Calculated properties

r2SCAN meta-GGA run on amorphous In-Ga oxide (In:Ga = 2:1), In atom (bonded to 6 O; 3.99 Å from the defect) at interstitial H (charge +1; as a hydroxyl; nearest metals In at 2.3 Å, In at 2.5 Å, In at 2.8 Å, In at 2.8 Å and In at 2.8 Å) (remark: such values missed their lab check, which had only other elements; a learned potential made the glass) finished: C_Q (e²qQ/h) of ¹¹⁵In = 190 MHz, asymmetry ηQ of the quadrupole coupling tensor = 0.71
LAK on r2SCAN geometries run on amorphous In-Zn oxide (In:Zn = 2:1), In atom (bonded to 5 O and 1 H; to 6 O without the defect; 2.26 Å from the defect) at an O vacancy holding two H (charge +2; as one H on metal and a hydroxyl; the missing O was bonded to 4 In; nearest metals In at 2.1 Å, In at 2.3 Å, In at 2.3 Å, In at 2.7 Å and Zn at 3.7 Å) (remark: such values missed their lab check, which had only other elements; a learned potential made the glass) finished: C_Q (e²qQ/h) of ¹¹⁵In = 265 MHz
HSE06 on r2SCAN geometries run on amorphous oxide with a metal composition of In:Ga:Zn = 3:2:1, In atom (bonded to 4 O; to 6 O without the defect; 3.55 Å from the defect) at an O vacancy (charge +2; the missing O was bonded to 1 In and 2 Ga; nearest metals Ga at 1.9 Å, Ga at 2.1 Å, In at 2.1 Å, In at 3.3 Å and Ga at 3.5 Å) (remark: such values missed their lab check, which had only other elements; a learned potential made the glass; includes a lasting rearrangement of the glass; the sign means little, as η is near 1) finished: C_Q (e²qQ/h) of ¹¹⁵In = -369 MHz